Crystal	Symmetry	System	Method	Result
Mg$_2$Sn$_3$PbAs$_4$	Pm	-	optB88-vdW	density of electronic states g(E) within roughly 0.4 eV on either side of the Fermi level 0.260 states/eV per atom
FeMn4	I4/m	at 4 GPa	DFT-PBEsol	density of electronic states g(E) within roughly 0.4 eV on either side of the Fermi level 1.242 states/eV per atom; highest Γ-point phonon frequency of the simulation cell 299.2 1/cm; largest local magnetic moment (spin contribution) 1.212 μ_B
Nb$_2$TiSnS$_8$	P$\bar{1}$	-1.5% uniaxial deformation along [001]	HSE06+D3(BJ)	density of electronic states g(E) within roughly 0.4 eV on either side of the Fermi level 0.342 states/eV per atom; strain energy E$_s$ 1.659 meV/atom; uniaxial stress (tension positive) -1.872 GPa
ZrIr$_2$Ga	I4/mmm	-	OFR2	density of electronic states g(E) within roughly 0.4 eV on either side of the Fermi level 0.261 states/eV per atom
PdAgO2	Pmmm	-	DFT-PBEsol	density of electronic states g(E) within roughly 0.4 eV on either side of the Fermi level 0.413 states/eV per atom
ordered BaMg$_{0.5}$Cd$_{0.5}$Pt$_2$In	C222	-	rev-vdW-DF2	density of electronic states g(E) within roughly 0.4 eV on either side of the Fermi level 0.488 states/eV per atom
niobium disulfide	R$\bar{3}$m	-	rVV10	density of electronic states g(E) within roughly 0.4 eV on either side of the Fermi level 0.551 states/eV per atom
Hf2TiZr6Ag3	Cmmm	-	mBEEF	density of electronic states g(E) within roughly 0.4 eV on either side of the Fermi level 0.817 states/eV per atom
ruthenium dioxide	Pnnm	constrained to the RuN$_2$ lattice	DFT (LDA)	density of electronic states g(E) within roughly 0.4 eV on either side of the Fermi level 0.642 states/eV per atom
ordered BaMg$_{0.5}$Zn$_{0.5}$Ge	P$\bar{4}$m2	-	r2SCAN+SOC	density of electronic states g(E) within roughly 0.4 eV on either side of the Fermi level 0.129 states/eV per atom
Cr$_2$AlB$_2$	Cmmm	-	DFT-r2SCAN	density of electronic states g(E) within roughly 0.4 eV on either side of the Fermi level 0.566 states/eV per atom; highest Γ-point phonon frequency of the simulation cell 886.4 1/cm
ordered WS$_{1.5}$Se$_{0.5}$	Imm2	-	DFT (LDA)	density of electronic states g(E) within roughly 0.4 eV on either side of the Fermi level 0.456 states/eV per atom